compound & symmetry & case & method & remark & result \\
\hline
K4Cl3Br & R-3m & +3% biaxial strain in the (0001) plane, other dimensions held & DFT-PBEsol & - & harmonic average of the effective mass of holes over crystal directions 2.353 m_e; strain energy 6.461 meV/atom; ⟨σ$_{∥}$⟩ (tension positive) 1.023 GPa \\
MoW3Te8 & Imm2 & -2.25% uniaxial strain along [001] & DFT-r2SCAN & - & harmonic average of the effective mass of holes over crystal directions 0.536 m_e \\
Mg2TlAlCl8 & Cmmm & at 1 GPa & PBE+D3 & doubtful & harmonic average of the effective mass of holes over crystal directions 0.611 m_e \\
hexagonal InGaO3 & P63/mmc & - & DFT (LDA) & - & harmonic average of the effective mass of holes over crystal directions 1.579 m_e \\